Simulation summary

We ran derived from G0W0@HSE06 on As1 Ba1 F1 Zn1 (P4/nmm) (start: HSE06) and found that its E_g(G0W0) − E_g(HSE06) is 0.56 eV.
When Ge1 I3 Li1 (P3m1) is calculated with r²SCAN+D4, the formation enthalpy is -0.7 eV atom⁻¹.
When Hf3 O10 Sr4 (I4/mmm) is calculated with PBE, the volume per atom is 15 A^3/atom.
When Li3 Ni2 O6 Ru1 (C2/m) is calculated with r²SCAN+U, the volume per atom is 9 A^3/atom.
When Cs1 Li1 Pt1 Se3 (P2₁/m) is calculated with vdW-DF-cx, the formation enthalpy is -0.8 eV atom⁻¹.
When GdTa4C5 (C2/m) is calculated with r2SCAN, the K_0 is 267 GPa.
When K1 O6 Si2 Ti1 (C2/c) is calculated with r²SCAN+U, the site magnetic moment (max.) is 0.72 μB, the spontaneous magnetization is 0.00 T and the min(E_non-FM) − E_FM is -2 meV per magnetic atom.
We ran r2SCAN on Co1 O2 (Pa-3) and found that its site magnetic moment (max.) is 0.34 μB, its spontaneous magnetization is 0.49 T, its magnitude of the spin polarization at the Fermi level is 89 % and its min(E_non-FM) − E_FM is 15 meV per magnetic atom.
We ran r2SCAN on Ba2 I2 O1 (Ibam) and found that its theoretical density is 4.95 g/cm^3 and its atomization energy per atom is 4.37 eV atom⁻¹.
We ran HSE06 on P7 Rb3 (P4₁) and found that its volume per atom is 32 A^3/atom.
When Bi2 Cs1 F7 (R-3m) is calculated with r2SCAN, the theoretical density is 6.14 g/cm^3, the energy above the lowest-energy combination of other phases is 59 meV/atom and the atomization energy per atom is 3.80 eV atom⁻¹.
We ran r²SCAN+U on Co1 Cu2 Li1 O4 (P2/m) and found that its site magnetic moment (max.) is 0.60 μB, its spontaneous magnetization is 0.28 T, its magnitude of the spin polarization at the Fermi level is 16 % and its min(E_non-FM) − E_FM is 27 meV per magnetic atom.